First-principles data

Q: What does ωB97X-D3(BJ) give for gaseous IrCp(vtms)(CO)⁺ (doublet, cation of: carbonyl(cyclopentadienyl)(vinyltrimethylsilane)iridium)?
A: The shortest central atom–ligand distance d(Ir–C) is 1.900 angstrom, the center-to-ligand d_max(Ir–C) is 2.254 angstrom, the C–Ir–Ct angle (Ct = cyclopentadienyl centroid) is 130 deg, the C-Ir-vtms angle is 95 degrees and the Cp-Ir-vtms angle is 131 degrees.

Q: What does ωB97X-D3(BJ) give for gaseous IrCp(CO)(NCMe)⁻ (doublet, anion of: (acetonitrile)(carbonyl)(cyclopentadienyl)iridium)?
A: The shortest central atom–ligand distance d(Ir–C) is 1.799 angstrom, the center-to-ligand d_max(Ir–C) is 2.340 angstrom, the R_Ir–N is 2.888 angstrom, the C–Ir–Ct angle (Ct = cyclopentadienyl centroid) is 143 deg, the C–Ir–N angle is 113 deg and the ∠Cp–Ir–N is 104 deg.